We ran MACE-MPA-0 (machine-learned potential) on trigonal Mg₂SiO₄ (magnesium orthosilicate) (space group P3̄m1, trigonal) (at 7.5 GPa) and found that its enthalpy relative to the Pnma phase is 71.80 meV/atom.